RbSbF5 (space group P1), (11-2) surface plane
functional: r²SCAN+rVV10
E_surf: 0.22 J/m²

Ce2Co15Ga2 (space group R-3m), (0001) surface plane
functional: r2SCAN
E_surf: 1.95 J/m²

Ho4Se3 (space group R-3m), (01-12) surface plane
functional: r²SCAN+rVV10
E_surf: 1.05 J/m²

pyrochlore Nd2Sn2O7, (331) surface plane
functional: r2SCAN
remark: may be polar
E_surf: 1.59 J/m²